formula, space group, method, threshold energy for direct absorption of 1 per micrometer [eV], calculated absorption threshold measured from the band-gap energy [eV], threshold energy for direct absorption of 10 per micrometer [eV], direct contribution to the absorption coefficient at 589 nm [per μm], maximum theoretical PV efficiency for a 0.5-micrometer-thick absorber (direct absorption only) [%]
sodium yttrium silver selenide Na2Y3AgSe6, No. 12, r2SCAN+rVV10 shifted to the HSE06 gap, 3.14, 0.56, 3.59, 0.00, 2.9
potassium magnesium oxide K2MgO2, No. 72, r2SCAN shifted to the HSE06 gap, 4.72, 0.48, 5.42, 0.00, 0.0
Al(OH)2I·2H2O, No. 15, r2SCAN+rVV10 shifted to the HSE06 gap, 5.60, 0.07, 6.30, 0.00, 0.0
lanthanum niobium tungsten oxide La7Nb3W4O30, No. 2, r2SCAN shifted to the HSE06 gap, 4.92, 0.06, 5.21, 0.00, 0.0
Ba3AlS4Cl, Pnma, r2SCAN+rVV10 shifted to the HSE06 gap, 4.65, 0.42, 4.94, 0.00, 0.0
cesium indium iodide CsInI4, No. 14, r2SCAN+rVV10 shifted to the HSE06 gap, 3.24, 0.11, 3.75, 0.00, 2.5
calcium ytterbium bromide CaYbBr4, No. 65, r2SCAN+rVV10 shifted to the HSE06 gap, 3.40, 0.06, 3.94, 0.00, 1.6
lithium barium uranium oxide Li2Ba2UO6, No. 166, r2SCAN shifted to the HSE06 gap, 4.81, 0.62, 5.14, 0.00, 0.0